ωB97M-V//ωB97X-D3(BJ) predicts that the gas-phase dissociation TaCl5(NHMe2)⁻ → TaCl4(NHMe2) + Cl⁻ (remark: not checked against measurements) has a dissociation energy at 0 K of 2.41 eV.
ωB97M-V//ωB97X-D3(BJ) gives RhFCl2⁺ → RhFCl⁺ + Cl (gas phase) (remark: not checked against measurements; a ground state's spin is unsure) a dissociation energy at 0 K of 1.81 eV.
ωB97M-V//ωB97X-D3(BJ) gives the gas-phase dissociation Mo(C2Me2)(CO)4⁺ → Mo(C2Me2)(CO)3⁺ + CO (C2Me2: 2-butyne) (remark: not checked against measurements; far from the other functionals) a dissociation energy at 0 K of 1.44 eV.
ωB97M-V//ωB97X-D3(BJ) predicts that anion dissociation (XeF2⁻ → XeF + F⁻, gas phase) (remark: not checked against measurements) has a dissociation energy at 0 K of 1.53 eV.